Simulation summary

(101)-oriented alpha-cristobalite SiO2 with 4.9 Q3 Si-OH surface sites per nm², band of the antisymmetric C-H stretch of CH3 bonded to Si (6 modes per cell) at the reacting site before the step O-SiMe3* + SiH2(NEt2)2 → O-SiH2(NEt2)* + SiMe3(NEt2) (earlier: SiMe3(NMe2) binds at O-H and loses NMe2 as HNMe2), 1.6 nm² per periodic cell by PBEsol (remark: not checked against measurements) -> infrared intensity (per cell, field normal to the surface) 7.7 km/mol